DFT results

At the GW (G0W0 from r²SCAN) level, As4BeCdSi2 [I-4] shows a calculated smallest direct band-gap energy Eg,dir of 2.06 eV, a Z(VBM) of 0.78, a quasi-particle pole strength at the conduction band bottom of 0.78, a calculated band gap including spin-orbit coupling of 1.85 eV and a calculated smallest same-k valence-to-conduction gap with SOC of 1.96 eV.
At the r²SCAN with spin–orbit coupling level, AsCl3F6S [P212121] shows a valence-band spin-splitting energy of 1 meV and a spin-orbit-induced spin splitting in the conduction band of 0.00 meV.
At the r²SCAN+rVV10 level, HfInTe2 [P-3m1] shows an ε2^inter(0.5 eV) of 7.2, an ε2^inter(0.75 eV) of 6.6, an ε2^inter(1 eV) of 10, an ε2^inter(1.25 eV) of 17, an ε2^inter(1.5 eV) of 20 and an ε2^inter(2 eV) of 7.5.
At the r2SCAN level, AuCaSn2 [Cmcm] shows a volume-normalised absorption cross-section of a small spherical particle in water over 400–700 nm of 12 μm²/μm³ and a volume-normalised absorption cross-section of a small spherical particle in water over 700–1350 nm of 5.7 μm²/μm³.
At the r²SCAN+rVV10 level, AtNTh [P4/nmm] shows a shortest Th–N distance of 2.35 Å and a shortest Th–At distance of 3.60 Å.
At the r²SCAN+rVV10 level, AsCa4I2Sb [P2/m] shows a calculated smallest same-k valence-to-conduction gap with SOC of 1.30 eV.
At the r²SCAN+rVV10 level, the 193Ir Mössbauer spectrum of IrSe2F [P3m1] shows an Ir Mössbauer isomer shift with respect to iridium metal of -0.30 mm/s.
At the r²SCAN+U level, PbMnCr2O8 [C2/m] shows an E_above_hull of 44 meV per atom, a density ρ of 4.64 g/cm³ and a formation energy per atom including spin-orbit coupling of -1.750 eV per atom.
According to r²SCAN+rVV10, MnS6Ta2 [P-1] has an electron effective mass in a direction tilted 3 degrees from the a axis of 0.61 mₑ, an electron effective mass me* (5° off the b-axis) of 1.0 mₑ and a me* (4° from c*) of 11 mₑ.
At the r2SCAN level, Co2Ta3Zr [Fmm2] shows a bare conduction-electron plasma energy Ep of 2.98 eV, a minimum unscreened plasma energy over polarizations of 2.65 eV, a lowest plasmon energy of 19.95 eV, a plasmonic figure of merit −ε′/ε″ at 633 nm of 0.14, a solar absorptance at zero transmittance of 37 % and a visible transmittance T_vis at a film thickness of 10 nm of 18 %.
At the r2SCAN level, BaKO7Si2Y [P21/c] shows a mean Bader basin volume V_Bader of K of 20.0 Å3, a mean Bader basin volume V_Bader of Ba of 23.5 Å3, a mean Bader basin volume V_Bader of Y of 12.5 Å3, a mean Bader basin volume V_Bader of Si of 2.8 Å3 and a mean Bader basin volume V_Bader of O of 16.5 Å3.
At the r2SCAN level, IrSiZr [Pnma] shows a stiffness coefficient c11 of 350 GPa, a stiffness coefficient c12 of 142 GPa, a stiffness coefficient c13 of 139 GPa, a stiffness coefficient c22 of 336 GPa, a stiffness coefficient c23 of 158 GPa and a stiffness coefficient c33 of 379 GPa.